Computed values

crystal; space group; system; functional; remark; result
fluorine substituting for oxygen in amorphous gallium zinc oxide with Ga:Zn = 5:1; -; charge -1, as a fluoride ion, with two electrons trapped near it, with F bonded to Ga at 1.90 Å, Ga at 2.05 Å; r²SCAN; a learned potential made the glass; "highest harmonic wavenumber of the defect with the host atoms frozen 437 1/cm; q_Bader of that F -0.81 e"
the reaction Al(CH3)F* → AlF* + CH3* on Rh(111); -; -; rev-vdW-DF2; this method missed its lab check; activation barrier relative to the adsorbed reactant 0.01 eV
perovskite SrTiO3 with 1 Hf for Ti in 4 formula units; -; (001) film clamped to the lattice of SrVO3, space group P4, pseudocubic axes a ≤ b, single domain at 0 K and fixed strain; r²SCAN+rVV10 with PBEsol's Born charges and ε∞; "this method missed its lab check; for one orientation of the dopants; the cell is polar, so this may be a frozen ferroelectric's response; omits the quantum motion that keeps real SrTiO3 non-polar"; "directionally averaged static relative permittivity ε_r 51.5; out-of-plane static dielectric constant 39.8; static dielectric constant ε_0 in the a direction 57.4; static relative permittivity along the b axis 57.4; static ε_r along c 39.8"
acetic acid adsorbed on bare cubic TaN(100), distorted; -; coverage 0.65 per nm², reacted: split into C2H3O (on Ta) and OH (on Ta), 1 C-O bond opened; vdW-DF2; "the same calculation in r2SCAN+rVV10 missed its lab check; the thin slab distorts; the surface is metastable, as it has a lower form; other products may be lower"; adsorption energy of the reacted state relative to the gas-phase molecule (negative if exothermic) -2.93 eV
wurtzite GaN; P63mc; F on N's site next to a vacancy of Ga, charge -1, atom: Ga with 3 N at 1.89 to 1.91 Å and 1 F at 2.06 Å, 2.1 Å from the defect; r²SCAN ΔSCF; such values missed their lab check, which had only other elements; "Ga 2p BE shift vs. pristine crystal 0.60 eV; Ga 2p BE shift due to initial-state effects, relative to the perfect lattice 0.51 eV; final-state term of the Ga 2p CLS (referenced to the defect-free bulk) 0.09 eV"
non-crystalline In–Ga–Zn oxide with [In]:[Ga]:[Zn] = 2:1:1; -; "O atom (neighbours Zn at 1.90 Å (which has 3 O), In at 2.10 Å (4 O), Ga at 2.16 Å (4 O), In at 2.37 Å (6 O); 2.61 Å from the defect) at an O vacancy (charge +1; the missing O was bonded to 1 In, 1 Ga and 1 Zn; nearest metals Ga at 1.8 Å, In at 2.3 Å, Zn at 2.6 Å, Ga at 3.4 Å and Zn at 3.5 Å)"; LAK on r²SCAN geometries; "a learned potential made the glass; it may ionize in a larger cell; this form is never the stable one in HSE06"; "s-channel spin population in the atom's projector augmented-wave sphere 0.013 electrons; p-projected spin density integrated over the atomic PAW sphere 0.084 electrons"
cubic aluminium antimonide; -; substitutional C impurity at the Sb site (CSb), -1 charge state, excluding phonon scattering by free carriers; HSE06 (partly with r²SCAN force constants) + T-matrix and Boltzmann transport; "the same calculation in r2SCAN missed its lab check on dopants that give free carriers; the defect's scattering is probably a little low"; "threshold defect concentration (10% decrease in lattice thermal conductivity κ_lat, 300 K) 2.5e+18 per cm³; threshold defect concentration (50% decrease in lattice thermal conductivity κ_lat, 300 K) 4.7e+19 per cm³"
monoclinic HfO2; P21/c; Cd on Hf's site; DD-RSH-CAM; -; "nearest-neighbour distance d_NN of Cd (neighbour: O), charge -2 2.16 Å; off-center distance of the Cd dopant, charge state -2 0.07 Å"
aqueous-phase scission of the silicon–oxygen bond in Si(OH)F2-OSiH3 (a molecular model for SiO2) by HF; -; 1 M etchant, 3 more waters treated explicitly, associative channel; r²SCAN-D4/SMD//B3LYP-D4; "this method missed its lab check; the change with temperature is unreliable"; lg(k/s⁻¹) per bond from Eyring theory at 80 °C and c(etchant) = 1 mol/L 7.1
CH3C(CH2)O* fragmentation step giving CH3CO* + CH2* on an Mo(110) slab; -; -; rev-vdW-DF2; -; "d(C–C) at the saddle point for the bond being cleaved 2.03 Å; imaginary frequency of the transition state (magnitude, rigid slab) 245 1/cm; Bader charge on the adsorbate in the transition state (net) -1.25 e; ZPE correction to the forward barrier -0.09 eV"
wurtzite Al0.75Sc0.25N with Ti on 12.5% of the cation sites and compensating vacancies on 4.17% of the cation sites; -; stress-free, one quasi-random Al28Sc12Ti6N48 cell, single domain; LDA; "the same calculation in r2SCAN+rVV10 missed its lab check; functionals disagree widely"; piezoelectric strain coefficient d33,f of a laterally clamped film, along c 50.82 pm/V
wurtzite MgO with 3 Be for Mg in 16 formula units; -; single SQS, zero stress, space group P1; r²SCAN+rVV10; "not checked against measurements; the wurtzite cell's phonons weren't tested"; "smallest of the lattice parameters a, b and c 3.358 Å; median of the lattice constants a, b and c 3.370 Å; length of the longest cell axis 4.236 Å; volume per formula unit 20.60 Å³; maximum displacement from an ideal lattice site 0.57 Å"
α-cristobalite SiO2(101) with 4.9 single silanols per nm²; -; "reaction O-SiMe3* + H → O-SiMe2* + CH4 (ligand's removal by a hydrogen atom; following O-H* + SiMe3(NMe2) → O-SiMe3* + HNMe2; the grafted Si is bonded to one O of the surface), 1.63 nm² cell"; transition-state theory on ωB97M-V//r²SCAN+rVV10; "not checked against measurements; a lower path may exist"; "base-10 logarithm of the per-site rate (s⁻¹, per free site) of barrier crossing from the gas at 1 Torr and 100 °C -13.3; base-10 logarithm of the per-site rate (s⁻¹, per free site) of barrier crossing from the gas at 1 Torr and 200 °C -9.5; base-10 logarithm of the per-site rate (s⁻¹, per free site) of barrier crossing from the gas at 1 Torr and 300 °C -7.1; base-10 logarithm of the per-site rate (s⁻¹, per free site) of barrier crossing from the gas at 1 Torr and 400 °C -5.3"
a Si dangling bond (backed by two C and one N) near the interface of nitrided SiO2 on 4H-SiC(11-20); -; 0.6 Å into the 4H-SiC from interface 1, total charge 0, reaction: Si-H + HF → Si-F + H2; r²SCAN+rVV10 + transition-state theory with a kT/h prefactor; "one path at one site in one model; the products have a lower arrangement; not checked against measurements"; "log10(k_reverse [s⁻¹]) at 125 °C, incl. ZPE -9.5; log10(k_reverse [s⁻¹]) at 400 °C, incl. ZPE -0.1"
gaseous GaH2(NH2)⁻; -; doublet, anion of: amidodihydridogallium; ωB97X-D3(BJ); the ion is at best metastable; "ZPE 0.992 eV; harmonic wavenumber of the lowest-frequency vibration 192 1/cm; maximum harmonic vibrational wavenumber 3602 1/cm"
e + SiFClI → Cl + SiFI+ + 2e (dissociative ionization, gas phase); -; -; ωB97M-V//ωB97X-D3(BJ); not checked against measurements; thermochemical onset at 0 K 12.20 eV
SiH3I(ads) → SiH3(ads) + I(ads) on Ti5Si3(0001) with mixed Si/Ti termination; -; -; harmonic transition-state theory on rev-vdW-DF2; "this method missed its lab check on barriers; the program warned about an electronic state; an adsorbate has partly split; it probably has a faster way to split"; "log10 of the forward rate coefficient in s⁻¹ at 200 °C 7.5; log10 of the forward rate coefficient in s⁻¹ at 300 °C 8.3; log10 of the forward rate coefficient in s⁻¹ at 400 °C 8.9"
bare TiN(100); -; tricarbonyl(cycloheptatriene)molybdenum adsorbed, 1.16 nm² cell; transition-state theory on rev-vdW-DF2//r²SCAN+rVV10; "not checked against measurements; the adsorbed molecule has a nearly broken bond"; "activation energy of non-dissociative desorption at 250 °C (Arrhenius) 1.82 eV; log10 of the rate coefficient for molecular desorption in s⁻¹ at 150 °C -2.3; log10 of the rate coefficient for molecular desorption in s⁻¹ at 250 °C 1.9; log10 of the rate coefficient for molecular desorption in s⁻¹ at 350 °C 4.7; log10 of the rate coefficient for molecular desorption in s⁻¹ at 450 °C 6.7"
gas-phase formation of AlClF2 and Al(CH3)2F from AlF3 and Al(CH3)2Cl via ligand exchange; -; -; ωB97M-V//ωB97X-D3(BJ); not checked against measurements; "enthalpy change of the reaction at 298 K -0.8 kJ mol⁻¹; reaction Gibbs free energy (T = 100 °C, p = 1 bar) -5.5 kJ mol⁻¹; reaction Gibbs free energy (T = 200 °C, p = 1 bar) -6.8 kJ mol⁻¹; reaction Gibbs free energy (T = 300 °C, p = 1 bar) -8.1 kJ mol⁻¹; reaction Gibbs free energy (T = 400 °C, p = 1 bar) -9.4 kJ mol⁻¹"
low-density amorphous structure of InGaZnO4 at 5.24 grams per cubic centimetre; -; "In atom (with a share of the trapped electrons; neighbours O at 2.13, 2.19, 2.21 and 2.29 Å; nearest metal In at 2.81 Å; 1.84 Å from the defect) at an O vacancy (charge 0; the missing O was bonded to 2 In and 1 Ga; nearest metals In at 1.7 Å, In at 1.8 Å, Ga at 2.2 Å, Ga at 2.9 Å and In at 3.4 Å)"; HSE06 ΔSCF on r²SCAN geometries; "not checked against measurements; a learned potential made the glass"; ΔBE(In 3d) relative to the In mean in the defect-free film -0.62 eV
the gas-phase ion-pair formation e⁻ + Ir(NH2) → Ir⁺ + NH2⁻ + e⁻; -; -; r²SCAN-D4//ωB97X-D3(BJ); "not checked against measurements; a ground state's spin is unsure"; thermochemical onset at 0 K 11.51 eV
gas-phase reaction Al(N(CH3)2)3 → Al(N(CH3)2)2 + N(CH3)2; -; -; a collision-limit estimate on PBE0-D3(BJ) with Lindemann falloff; not checked against measurements; log10(k_max / s⁻¹) at 300 °C in 100 Pa N2, with k_max an upper bound on the rate constant -12.6
hcp cobalt metal; -; In on a lattice site (InCo); RPBE; this method missed its lab check; "lowest principal elastic dipole moment (positive sign: defect expands the lattice) 10.9 eV; P_2, elastic dipole tensor eigenvalue with P_1 ≤ P_2 ≤ P_3 (positive for expansion) 10.9 eV; P_1 (elastic dipole principal values ordered P_1 ≥ P_2 ≥ P_3, positive for dilatation of the crystal) 11.9 eV"
the gas-phase reaction InMe(OH)2 → In(OH)2 + Me; -; -; PBE0-D3(BJ); not checked against measurements; "bond dissociation enthalpy at 298 K 250.4 kJ mol⁻¹; reaction entropy ΔS_r (298 K, 1 bar) 142 J/(mol K)"
amorphous TiO2 surface with an OH density of 4.1 nm⁻²; -; "reaction O-H* + Ti(NMe2)4 → O-Ti(NMe2)3* + HNMe2 (Ti(NMe2)4 = tetrakis(dimethylamido)titanium) at a full inhibitor layer of aniline (bound by aniline + OH* → C6H6N* + H2O; 2.7 per nm²), less one molecule per cell,, 1.46 nm² periodic slab model"; optB88-vdW//r²SCAN+rVV10; "not checked against measurements; one patch of a glass that a learned potential made"; "apparent activation energy relative to the separated reactants -1.02 eV; energy barrier with respect to the adsorbed state 0.70 eV; E(adsorbed products) − E(separated reactants) -2.81 eV; net reaction energy with reactants and products at infinite separation -2.34 eV"
amorphous In-Ga-Zn oxide (In:Ga:Zn = 1:3:2); -; "Zn atom (bonded to 4 O; 3.83 Å from the defect) at an O vacancy (charge 0; the missing O was bonded to 1 In, 1 Ga and 2 Zn; nearest metals Ga at 1.4 Å, Zn at 1.4 Å, In at 2.5 Å, Zn at 2.7 Å and Zn at 3.4 Å)"; r²SCAN; "not checked against measurements; a learned potential made the glass; with the core hole its sign may differ"; "Zn 1s BE shift (initial state only) vs. mean Zn BE of the defect-free film -0.09 eV; Zn 1s binding energy shift in the initial-state approximation, relative to the same atom without the defect 0.13 eV"
Si2 adsorbed on the Si-terminated TaSi2(10-12) surface; -; -; RPBE//rev-vdW-DF2; "the same calculation in rev-vdW-DF2 missed its lab check; the surface itself rearranges"; formation energy relative to SiH4(g) and H2(g) -0.45 eV
F-Si(100) surface (2×1, 1 F on each dimer atom); -; "etch step (*O)(*Si)(*SiF)SiF + HF(g) → (*O)(*Si)SiF2 + *SiHF (HF breaking the Si-Si dimer bond; O inserted in one of its back bonds), lateral cell size: 1.18 nm²"; r²SCAN+rVV10; -; "outward dipole moment of the cell at the TS relative to the unreacted surface 0.11 e Å; transition-state Hirshfeld charge of the reacting fluorine atom -0.07 e; transition-state Hirshfeld charge of the reacting hydrogen atom 0.10 e; Δμ_z per cell (surface with adsorbed products − initial surface, z pointing out of the surface) 0.09 e Å"
H/Si(001)-(2×1), H-covered everywhere but the reaction site; -; "reaction Ge2H6(g) → GeH3* + GeH3* (dissociative adsorption; GeH3 goes to the Si atom and GeH3 to the P atom) at the two atoms of one dimer (bare Si and bare P), 2.36 nm² simulation cell"; RPBE//r²SCAN+rVV10; r2SCAN+rVV10 missed its lab check on barriers; "activation energy with respect to the adsorbed reactant 0.47 eV; TS energy vs. separated reactants 0.84 eV; reverse activation barrier E_a(rev) 0.80 eV; ΔE‡_overall, largest rise from any state to a subsequent one 0.84 eV"
added Ta atom in a-Ta4N; -; largest-void insertion with ionic relaxation, mean of the per-site values; r²SCAN; "not checked against measurements; a learned potential made the glass"; heat of solution relative to bulk Ta 0.19 eV
bare W(110); -; "tetrakis(ethylmethylamido)hafnium adsorbed on a full inhibitor layer of butanethiol (bound by BuSH → C4H9* + S* + ½ H2; 2.7 per nm²), 1.48 nm² cell"; rev-vdW-DF2//r²SCAN+rVV10; "not checked against measurements; its electronic state is in doubt"; energy change on adsorption of the intact molecule (negative if bound) -0.97 eV
CHC(CH)O* fragmentation step giving CHCO* + CH* on an Ru(10-15) slab; -; -; rev-vdW-DF2; this method missed its lab check; activation barrier relative to the adsorbed reactant 0.91 eV